{"formula": "monoclinic TaS3", "xc": "r2SCAN", "polarization contrast in reflectance at 633 nm [points]": 27}
{"formula": "NbTiBiSrO6", "sg": "F-43m", "xc": "r2SCAN", "polarization contrast in reflectance at 633 nm [points]": 0, "average interband ε2 from 800 to 2500 nm": 13.9, "volume-normalized absorption cross-section of a small spherical particle in water, averaged over λ = 700–1350 nm [μm² per μm³]": 8.9, "volume-normalized absorption cross-section of a small spherical particle in water, averaged over λ = 400–700 nm [μm² per μm³]": 41.9}
{"formula": "Ti4MgN5", "sg": "I4/m", "xc": "r2SCAN", "polarization contrast in reflectance at 633 nm [points]": 16, "red-green coordinate a* minus yellow-blue coordinate b*": 7.0}
{"formula": "W3Nb12La2O37", "sg": "C2/m", "case": "wavelength: 633, thickness: 10", "xc": "PBEsol", "polarization contrast in reflectance at 633 nm [points]": 34, "volume-normalized absorption cross-section of a small spherical particle in water, averaged over λ = 400–700 nm [μm² per μm³]": 15.6, "volume-normalized absorption cross-section of a small spherical particle in water, averaged over λ = 700–1350 nm [μm² per μm³]": 23.6, "average interband ε2 from 800 to 2500 nm": 16.0}
{"formula": "LiY3S4", "sg": "Pm-3m", "xc": "r2SCAN", "polarization contrast in reflectance at 633 nm [points]": 0, "average interband ε2 from 800 to 2500 nm": 0.5, "volume-normalized absorption cross-section of a small spherical particle in water, averaged over λ = 700–1350 nm [μm² per μm³]": 26.0, "volume-normalized absorption cross-section of a small spherical particle in water, averaged over λ = 400–700 nm [μm² per μm³]": 24.4}
{"formula": "YSr3O4", "sg": "I4/mmm", "xc": "r2SCAN", "polarization contrast in reflectance at 633 nm [points]": 30, "average interband ε2 from 800 to 2500 nm": 1.0, "volume-normalized absorption cross-section of a small spherical particle in water, averaged over λ = 700–1350 nm [μm² per μm³]": 51.0, "volume-normalized absorption cross-section of a small spherical particle in water, averaged over λ = 400–700 nm [μm² per μm³]": 4.7}
{"formula": "Cu3Na2Se3", "sg": "Cmcm", "xc": "r2SCAN+rVV10", "polarization contrast in reflectance at 633 nm [points]": 12}
{"formula": "Cu3CsSe3", "sg": "P6_3/mcm", "xc": "r2SCAN+rVV10", "polarization contrast in reflectance at 633 nm [points]": 52}
{"formula": "Cu21OTe16", "sg": "Pm", "case": "wavelength: 633, thickness: 10", "xc": "r2SCAN", "polarization contrast in reflectance at 633 nm [points]": 8}
{"formula": "TaHfN2", "sg": "R-3m", "xc": "r2SCAN", "polarization contrast in reflectance at 633 nm [points]": 5, "average interband ε2 from 800 to 2500 nm": 28.8, "volume-normalized absorption cross-section of a small spherical particle in water, averaged over λ = 700–1350 nm [μm² per μm³]": 1.1, "volume-normalized absorption cross-section of a small spherical particle in water, averaged over λ = 400–700 nm [μm² per μm³]": 15.4}
{"formula": "Ta4Sr3KO12", "sg": "Im-3", "xc": "r2SCAN", "polarization contrast in reflectance at 633 nm [points]": 0, "average interband ε2 from 800 to 2500 nm": 0.3, "volume-normalized absorption cross-section of a small spherical particle in water, averaged over λ = 700–1350 nm [μm² per μm³]": 56.4, "volume-normalized absorption cross-section of a small spherical particle in water, averaged over λ = 400–700 nm [μm² per μm³]": 8.6}
{"formula": "YCa4O5", "sg": "I4/m", "xc": "r2SCAN", "polarization contrast in reflectance at 633 nm [points]": 27, "average interband ε2 from 800 to 2500 nm": 0.5, "volume-normalized absorption cross-section of a small spherical particle in water, averaged over λ = 700–1350 nm [μm² per μm³]": 50.2, "volume-normalized absorption cross-section of a small spherical particle in water, averaged over λ = 400–700 nm [μm² per μm³]": 3.3}
{"formula": "Ge2SbO6", "sg": "P4_2/mnm", "xc": "r2SCAN", "polarization contrast in reflectance at 633 nm [points]": 10, "average interband ε2 from 800 to 2500 nm": 2.4, "volume-normalized absorption cross-section of a small spherical particle in water, averaged over λ = 700–1350 nm [μm² per μm³]": 17.4, "volume-normalized absorption cross-section of a small spherical particle in water, averaged over λ = 400–700 nm [μm² per μm³]": 10.3}
{"formula": "W3Nb3Rb2O14F4", "sg": "Pmm2", "xc": "r2SCAN", "polarization contrast in reflectance at 633 nm [points]": 22}
{"formula": "Bi2Mg2Na", "sg": "C2/m", "case": "wavelength: 633, thickness: 10", "xc": "r2SCAN+rVV10", "polarization contrast in reflectance at 633 nm [points]": 49}
{"formula": "HfSc2NaO2N2", "sg": "R-3m", "xc": "r2SCAN+rVV10", "polarization contrast in reflectance at 633 nm [points]": 28}